Calculated properties

When Si1 Zr1 (phase not stated) is measured, the formation enthalpy is -147.8 kJ/mol. When cubic Si1 Zr1 (space group Pm-3m) is calculated with RPA@r²SCAN, the E<sub>f</sub> is -0.30 eV atom⁻¹.
When PdPtZn10 (space group C2/m) is calculated with rMS-RPBEl, the density of states N(E) averaged over approximately E<sub>F</sub> ± 0.4 eV is 0.240 states/eV per atom.
We ran PBEsol on monoclinic Co2 Gd2 Ge3 Si3 (space group C2) and found that its calculated E<sub>g</sub> is 0.00 eV.
We ran PBEsol on CsRbK2Au2P2 (space group Pm) and found that its E<sub>f</sub> is -0.46 eV atom⁻¹.
We ran EAM (force field) on rhombohedral Ni5 Pd1 (space group R32) and found that its bulk modulus K is 156 GPa.
We ran HSE06 on orthorhombic Bi2 Ca1 S4 (space group Cmcm) and found that its cell volume per atom is 25.1 A^3/atom.
When orthorhombic Cd1 Se2 Te6 Zn7 (space group Pmm2) is calculated with HSE06, the calculated minimum direct energy gap is 1.915 eV.
When cubic Ca1 Cu1 Pt1 Sr1 (space group F-43m) is calculated with PBEsol, the lowest optical-branch frequency at the BZ center (negative for an imaginary mode) is 60.95 cm^-1.